Simulation summary

LDA run on GeBiSbS4 (R3m), neutral Cu interstitial, 28-atom cell, from the pure elements (remark: doubtful: it includes the strain energy of another functional's geometry) finished: formation energy = -0.10 eV
r2SCAN+rVV10 run on Ge1 Sb2 Se2 Te2 (R3m, No. 160), neutral Sb self-interstitial, 28-atom cell, μ_i = μ_i(pure element) finished: formation energy = 2.18 eV
PBEsol run on TiZrCN (R3m), neutral Ti vacancy, 28-atom cell, from the pure elements finished: formation energy = 6.30 eV
LDA run on Cs2GeCl6 (Fm-3m), neutral Cs interstitial, 36-atom cell, from the pure elements finished: formation energy = 0.65 eV